Computed values

Calculations on an O atom (bonded to 1 Ga and 3 Zn; 2.75 Å from the defect) at interstitial H (charge +1; as a hydroxyl; nearest metals Zn at 2.4 Å, Zn at 2.4 Å, Zn at 2.4 Å, Ga at 2.4 Å and In at 2.7 Å) in a-InGaZnO4 at a low density of 5.53 g/cm³ with r2SCAN meta-GGA (remark: not checked against measurements; a learned potential made the glass; without the cell's charged background, about 0.2 eV higher per unit of positive charge; with the core hole its sign may differ) yield an O 1s XPS binding energy shift (initial-state approximation) referenced to the mean of all O sites in the defect-free film of 0.22 eV and a change in the atom's initial-state O 1s binding energy on introducing the defect of 0.27 eV.